Simulation summary

With r2SCAN, we obtain for Y2AuGe in Amm2, orthorhombic a K_0 of 87 GPa.

Calculations on Sc7Ga2Te2 in C2/m, monoclinic with PBEsol yield a K_0 of 74 GPa.

With r2SCAN, we obtain for CeHf7O16 in P-1, triclinic a K_0 of 207 GPa.

With r2SCAN, we obtain for U2OsC2 in I4/mmm, tetragonal a K_0 of 191 GPa.

Calculations on SrPt3As in P4mm, tetragonal with r2SCAN yield a K_0 of 131 GPa.

Calculations on CaSn2Sb2 in Cmcm, orthorhombic with r2SCAN+rVV10 yield a K_0 of 37 GPa.

Calculations on HfPt4Zn3 in Pmma, orthorhombic with r2SCAN yield a K_0 of 195 GPa.

Calculations on Ca9Ge3O2 in P-3m1 with r2SCAN yield a K_0 of 52 GPa.

Calculations on AcAsO in P222_1, orthorhombic with r2SCAN yield a K_0 of 60 GPa.

With r2SCAN, we obtain for CdAlBiTe in R3m, rhombohedral a K_0 of 42 GPa.

Calculations on La6Ir3Sn in I4/mcm with r2SCAN yield a K_0 of 61 GPa.

Calculations on CoNiCuGe2 in Pmma, orthorhombic with r2SCAN yield a K_0 of 157 GPa.

With r2SCAN, we obtain for Ca5Rh2 in C2/c, monoclinic a K_0 of 37 GPa.

Calculations on Fe7Co4Ga in P-1, triclinic with r2SCAN yield a K_0 of 183 GPa.

Calculations on MoTeSe in P-3m1, trigonal with r2SCAN+D4 yield a K_0 of 42 GPa.

Calculations on Ba2VO4 in P2_1/c, monoclinic with r2SCAN+U yield a K_0 of 69 GPa.